Simulation summary

Calculations on B on Ga's site in zinc-blende GaAs (F-43m) (charge 0, atom: As with 1 B at 2.17 Å and 3 Ga at 2.49 Å, 2.2 Å from the defect) with PBEsol ΔSCF on r²SCAN geometries (remark: such values missed their lab check; one k-point can split like atoms by about 0.3 eV) yield an As 3d core-level shift relative to the perfect crystal of 0.21 eV.